Computed values

Nb₆CoAs₂ (P6̄2m); DFT (r2SCAN); imaginary dielectric function ε2 (interband only) at 0.5 eV: 94; imaginary dielectric function ε2 (interband only) at 0.75 eV: 68; imaginary dielectric function ε2 (interband only) at 1 eV: 46; imaginary dielectric function ε2 (interband only) at 1.25 eV: 33; imaginary dielectric function ε2 (interband only) at 1.5 eV: 33; imaginary dielectric function ε2 (interband only) at 2 eV: 25
Sc₃RhPd₂ (P4/mmm); DFT (r2SCAN); imaginary dielectric function ε2 (interband only) at 0.5 eV: 46; imaginary dielectric function ε2 (interband only) at 0.75 eV: 30; imaginary dielectric function ε2 (interband only) at 1 eV: 18; imaginary dielectric function ε2 (interband only) at 1.25 eV: 10; imaginary dielectric function ε2 (interband only) at 1.5 eV: 7.7; imaginary dielectric function ε2 (interband only) at 2 eV: 7.4
Nb₅GaSi₂ (I4/mcm); DFT (r2SCAN); imaginary dielectric function ε2 (interband only) at 0.5 eV: 70; imaginary dielectric function ε2 (interband only) at 0.75 eV: 50; imaginary dielectric function ε2 (interband only) at 1 eV: 44; imaginary dielectric function ε2 (interband only) at 1.25 eV: 34; imaginary dielectric function ε2 (interband only) at 1.5 eV: 26; imaginary dielectric function ε2 (interband only) at 2 eV: 21
La₄NiTe₃ (Cmmm); r2SCAN+rVV10; imaginary dielectric function ε2 (interband only) at 0.5 eV: 33; imaginary dielectric function ε2 (interband only) at 0.75 eV: 21; imaginary dielectric function ε2 (interband only) at 1 eV: 12; imaginary dielectric function ε2 (interband only) at 1.25 eV: 8.0; imaginary dielectric function ε2 (interband only) at 1.5 eV: 6.5; imaginary dielectric function ε2 (interband only) at 2 eV: 7.0
TaNb₁₂Rh₃ (Pmmm); DFT (r2SCAN); imaginary dielectric function ε2 (interband only) at 3 eV: 17; imaginary dielectric function ε2 (interband only) at 5 eV: 13
Hf₂In (P6₃/mmc); DFT (r2SCAN); imaginary dielectric function ε2 (interband only) at 0.5 eV: 24; imaginary dielectric function ε2 (interband only) at 0.75 eV: 17; imaginary dielectric function ε2 (interband only) at 1 eV: 21; imaginary dielectric function ε2 (interband only) at 1.25 eV: 27; imaginary dielectric function ε2 (interband only) at 1.5 eV: 24; imaginary dielectric function ε2 (interband only) at 2 eV: 17
SrMgPdSi₂ (I4̄m2); DFT (r2SCAN); imaginary dielectric function ε2 (interband only) at 0.5 eV: 21; imaginary dielectric function ε2 (interband only) at 0.75 eV: 28; imaginary dielectric function ε2 (interband only) at 1 eV: 22; imaginary dielectric function ε2 (interband only) at 1.25 eV: 13; imaginary dielectric function ε2 (interband only) at 1.5 eV: 10; imaginary dielectric function ε2 (interband only) at 2 eV: 12
CaPt₂Ge₂ (P4/nmm); DFT (r2SCAN); imaginary dielectric function ε2 (interband only) at 3 eV: 6.5; imaginary dielectric function ε2 (interband only) at 5 eV: 6.8